We ran r²SCAN on EuFe2Si2 (space group No. 139) (remark: doubtful: it relaxed to a cell whose proportions differ from the given one's by over 8%) and found that its theoretical Eg is 0.00 eV.
We ran MACE-MPA-0 (machine-learned potential) on a neutral B vacancy (VB) (site 3 of 4) in B4GaP4Sb (space group No. 44) (supercell size: 50 atoms, reference: pure elements) and found that its energy of formation is 2.00 eV.